| Compound | Space group | System | Theory | Remark | Bulk modulus [GPa] |
|---|---|---|---|---|---|
| RuCo7 | Pmmm, orthorhombic | - | SevenNet-0 (machine-learned potential) | - | 185 |
| SrPbSSe | R3m, rhombohedral | lattice fixed to that of SrCaSSe | MACE-MPA-0 (machine-learned potential) | - | 64 |
| In6PAs5 | R3 | - | GFN1-xTB (tight binding) | - | 54 |
| Ti3MoSi2 | P-3m1, trigonal | - | PET-OMat-S (machine-learned potential) | - | 160 |
| YAgO2 | R-3m, rhombohedral | - | SevenNet-l3i5 (machine-learned potential) | - | 106 |
| CsRbAgBi | P21/m, monoclinic | - | r2SCAN meta-GGA | - | 15 |
| Zn2SbNi3O8 | R-3m | - | r2SCAN meta-GGA | not the ground state | 178 |
| Ag2ZnAlTe4 | Aem2, orthorhombic | - | PET-OMat-S (machine-learned potential) | - | 41 |
| Ce4Pt3GeIn2 | Amm2 | - | PET-OMat-S (machine-learned potential) | - | 85 |
| Nb2MoCu | P4/mmm | - | r2SCAN meta-GGA | - | 195 |
| Ba2TiO3H | Immm, orthorhombic | - | HSE06 hybrid DFT | - | 94 |
| Ga6P4SbAs | C222, orthorhombic | lattice fixed to that of In6P4SbAs | r2SCAN meta-GGA | - | 21 |